[B2GP-PLYP-D3(BJ)//ωB97X-D3(BJ)] gas-phase dissociative electron attachment e⁻ + (SiMe2OMe)2O → CH3OSi(CH3)OSi(CH3)2OCH3⁻ + CH3, parent molecule: 1,3-dimethoxytetramethyldisiloxane (remark: not checked against measurements): Eth (thermochemical, 0 K) = 2.80 eV
[RPBE//r²SCAN+rVV10] δ-ZnCl2 (100) slab, reaction Zn* + 2 Cl* + CH3OH(g) → Zn vacancy + ZnCl(OCH3)(g) + HCl(g) at a top Zn atom (originally bonded to 4 Cl), 1.82 nm² cell (remark: r2SCAN+rVV10 missed its lab check on which materials etch): total reaction energy per atom removed = 2.18 eV
[PBE0-D3(BJ) on r²SCAN+rVV10 geometries] fluorinated silica glass (SiOF) at 7 at.% F (simulated as Si36F8O68), reaction Si-F + HBr → Si-Br + HF of one molecule with one Si-F bond, at one 1.58 Å bond picked for a low product, with the attacked Si bonded to 1 F and 3 O, and the leaving F to 1 Si (remark: the same calculation in r2SCAN+rVV10 missed its lab check on reaction energies; the glass is a bond-switching model): ΔEr (free gas + empty glass → reacted glass + free gaseous byproduct, < 0 if favorable) = 0.33 eV
[HSE06] 2H-molybdenum disulfide (P63/mmc, hexagonal), oxygen incorporated on the sulfur sublattice, with the pure elements as reservoirs (remark: not checked against measurements): E_form (EF at midgap) = -0.93 eV, most stable charge state with the Fermi level at midgap = 0.00 e, formation energy E_f of the defect with charge 0 for a Fermi level at the top of the valence band = -0.93 eV
[r²SCAN on r²SCAN+rVV10 geometries] bare amorphous InGaZnO4, surface Zn atom (bonded to 3 O, and to F of the adsorbate; 1.6 Å below the adsorbate-free surface's top heavy atom) beside reacted NF3 (split into NO (with O from the slab, on O), F (on In and Zn) and 2 × F (on Ga)), coverage 0.86 per nm² (remark: one small patch, and a learned potential made the glass; other products may be lower): Bader atomic charge q(Zn) in the electronic ground state = 1.34 e, Zn Bader charge (core-hole state, incl. hole charge) = 1.92 e
[optB88-vdW//r²SCAN+rVV10] amorphous Al2O3 surface bearing 7.2 OH groups per nm², reaction O-H* + AlMe2(OiPr) → O-AlMe2* + iPrOH (AlMe2(OiPr) = isopropoxodimethylaluminium) at a full inhibitor layer of (dimethylamino)trimethylsilane (bound by SiMe3(NMe2) + H* → SiC3H9* + C2H7N; 2.7 per nm²), 1.11 nm² cell (remark: not checked against measurements; one patch of a glass that a learned potential made; the slab has a lower form): adsorbed-product state energy with respect to the isolated reactants = -1.33 eV, reaction energy including product desorption, relative to the separated reactants = -0.35 eV
[harmonic transition-state theory on rev-vdW-DF2] Rh(C2H4)2(ads) → Rh(C2H4)(ads) + C2H4(ads) on Rh(211) (remark: this method missed its lab check on barriers; a pose with a barely broken bond is lower; the barrier may be too low, as DFT didn't follow the whole path; an earlier saddle may be higher): log10(k1/s⁻¹), forward step, T = 200 °C = 8.5, log10(k1/s⁻¹), forward step, T = 300 °C = 9.2, log10(k1/s⁻¹), forward step, T = 400 °C = 9.7
[r²SCAN+rVV10] monoclinic (P21/c) ZrO2 with Nd on 18.8% of the cation sites and compensating vacancies on 4.69% of the O sites, stress-free, one quasi-random Zr26Nd6O61 cell (remark: not checked against measurements): ⟨ε∞⟩ = 4.70
[r²SCAN-D4//ωB97X-D3(BJ)] encounter complex of Ru(CO)4 and NH3 en route to the oxidative-addition product RuH(NH2)(CO)4 in the gas phase, singlet (remark: not checked against measurements): ΔH_298 with respect to the isolated reactants = -98.1 kJ/mol
[transition-state theory on rev-vdW-DF2//r²SCAN+rVV10] Ru (0001), bare, reaction C6H9* + H2 → hexyne + H* at a full inhibitor layer of 3-hexyne (bound by hexyne → C6H9* + ½ H2; 3.2 per nm²), 1.57 nm² cell, gas at 10 Pa (remark: r2SCAN+rVV10 missed its lab check on layers' densities and losses): Arrhenius desorption energy E_des of the gaseous product, T = 250 °C = 2.37 eV, common logarithm of k_des in s⁻¹ for the volatile product at 250 °C = -3.1
[CCSD(T)//ωB97X-D3(BJ)] polar dissociation of an isolated SiCl(NCO) molecule to Si(NCO)⁺ and Cl⁻ by electron impact (remark: not checked against measurements): Eth (thermochemical, 0 K) = 7.79 eV
[harmonic transition-state theory on optB88-vdW//rev-vdW-DF2] the reaction cyclo[CCHCHCHCHCH]* → cyclo[CCCHCHCHCH]* + H* on Ir(111) (remark: the same calculation in rev-vdW-DF2 missed its lab check on barriers): log10(k1/s⁻¹), forward step, T = 200 °C = 5.6, log10(k1/s⁻¹), forward step, T = 300 °C = 7.1, log10(k1/s⁻¹), forward step, T = 400 °C = 8.1, log10 of the reverse rate constant in s⁻¹ at 300 °C, per site at unit coverages = 5.6
[PBE0-D3(BJ)//ωB97X-D3(BJ)] product complex of the gas-phase reaction Ru(dmpd)2 + Si(NH2)4 → Ru(NHSi(NH2)3)(dmpd) + Hdmpd, singlet; second reactant: a molecular model of an amino group; surface modeled: silicon nitride; Hdmpd: 2,4-dimethyl-1,3-pentadiene, dmpd: 2,4-dimethylpentadienyl (remark: not checked against measurements): ΔH_298 with respect to the isolated reactants = 64.9 kJ/mol
[PBEsol + Boltzmann transport] thin melt-quenched SiC film on fcc Rh(100), layer of 43 atoms per nm², mean of 2 samples, 116 Å² surface cell (remark: the same calculation in r2SCAN missed its lab check; a learned potential made the layer): fraction of drift momentum lost in surface scattering, 1 - p (0 if specular) = 0.613, surface-scattering contribution to the resistivity–thickness product per surface, thick-film limit = 4.11 μΩ cm nm
[r2SCAN] amorphous Ga-Zn oxide (Ga:Zn = 2:1), O atom (bonded to 3 Zn; 2.89 Å from the defect) at an O vacancy holding one H (charge +1; as H on metal; the missing O was bonded to 2 Ga and 2 Zn; nearest metals Ga at 1.8 Å, Zn at 2.1 Å, Ga at 2.4 Å, Zn at 2.6 Å and Ga at 3.4 Å) (remark: such values missed their lab check; a learned potential made the glass): C_Q(¹⁷O) = 5.02 MHz, asymmetry parameter of the nuclear quadrupole interaction = 0.22
[r²SCAN+rVV10] Pt (111), bare, full inhibitor layer of aniline (bound by aniline → aniline*), 1.67 nm² cell, 1.8 molecules per nm²: mean carbon-platinum bond length to the surface = 2.18 Å, average Bader partial charge of the largest surface-bound fragment of a molecule = 0.14 e, change in surface dipole moment per simulation cell from the uninhibited surface (positive when its positive end faces outward) = 2.00 e Å
[r²SCAN + T-matrix and Boltzmann transport] cubic BAs (F-43m), Be on B's site, charge -1, no free-carrier scattering, 1e20 defects/cm³ (remark: this method missed its lab check on dopants that give free carriers): ⟨τph-def⁻¹⟩ at 1.5 THz = 0.057 ns⁻¹, ⟨τph-def⁻¹⟩ at 2 THz = 0.19 ns⁻¹, ⟨τph-def⁻¹⟩ at 3 THz = 1.2 ns⁻¹, ⟨τph-def⁻¹⟩ at 4 THz = 8.7 ns⁻¹, ⟨τph-def⁻¹⟩ at 6 THz = 29 ns⁻¹, ⟨τph-def⁻¹⟩ at 8 THz = 21 ns⁻¹
[r2SCAN] a-In–Ga–Zn–O with cation ratio In:Ga:Zn = 1:3:6, O atom (bonded to 1 In, 1 Ga and 1 Zn; 3.15 Å from the defect) at interstitial H (charge -1; as H on metal; nearest metals Zn at 1.7 Å, In at 1.8 Å, In at 2.7 Å, Zn at 3.3 Å and In at 3.4 Å) (remark: such values missed their lab check; a learned potential made the glass; usually not the lowest form at this charge): C_Q(¹⁷O) = 5.95 MHz, asymmetry parameter of the nuclear quadrupole interaction = 0.42
[r²SCAN+rVV10] 4H-SiC(0001), with one H on each top Si atom, after adsorbing 4.1 HCl per nm², 0.98 nm² cell (remark: a rebuilt layer, which a real surface needn't reach; on the hexagonally stacked one of this polytype's two terraces): number of back bonds broken in the simulation cell = 4
[transition-state theory with Eckart tunneling on PBE0-D3(BJ)//ωB97X-D3(BJ)] the gas-phase oxidative addition CuCl + N2H4 → Cu(NH2)2Cl (remark: the same calculation in ωB97M-V missed its lab check on rates; spin-contaminated; may be far slower at low pressure; the pair may be trapped as a complex): log10 k at 100 °C (high-pressure limit, k in cm³ molecule⁻¹ s⁻¹) = -13.8, log10 k at 200 °C (high-pressure limit, k in cm³ molecule⁻¹ s⁻¹) = -13.7, log10 k at 300 °C (high-pressure limit, k in cm³ molecule⁻¹ s⁻¹) = -13.6, log10 k at 400 °C (high-pressure limit, k in cm³ molecule⁻¹ s⁻¹) = -13.5
[a collision-limit estimate on r²SCAN-D4//PBE0-D3(BJ)] the gas-phase reaction BH → B + H (remark: not checked against measurements; the program warned about an electronic state): log10 k∞ (s⁻¹), upper bound, 200 °C = -21.0, log10 k∞ (s⁻¹), upper bound, 300 °C = -14.6, log10 k∞ (s⁻¹), upper bound, 400 °C = -10.1
[r2SCAN] polar orthorhombic (Pca21) ZrO2 with Sn on 18.8% of the cation sites, stress-free, one quasi-random Zr26Sn6O64 cell, uniform polarization reversal through the tetragonal structure (remark: not checked against measurements): polarization reversal barrier = 36.9 meV per formula unit, relative energy of the reversed state (initial state = 0, dopants not redistributed) = 1.6 meV per formula unit, spontaneous polarization Ps (half the switched charge along c) = 38.6 μC/cm²
[HSE06 on r²SCAN geometries] amorphous In-Ga-Zn oxide (In:Ga:Zn = 3:1:2), O atom (bonded to 1 In, 2 Ga and 1 Zn; 3.76 Å from the defect) at interstitial H (charge +1; as a hydroxyl; nearest metals In at 2.6 Å, In at 2.7 Å, Ga at 2.9 Å, In at 3.0 Å and Ga at 3.1 Å) (remark: such values missed their lab check; a learned potential made the glass; the sign means little, as η is near 1): C_Q(¹⁷O) = -3.32 MHz
[RPBE] SiH4/IrO2(110) adsorption system with a bare substrate, coverage 0.83 per nm², reacted: split into SiH2 (on Ir and O), H (on O) and H (on Ir), 2 Si-H bonds opened (remark: the same calculation in r2SCAN+rVV10 missed its lab check; the thin slab distorts; other products may be lower): ΔE_ads, reactive, from the gas phase (exothermic < 0) = -3.53 eV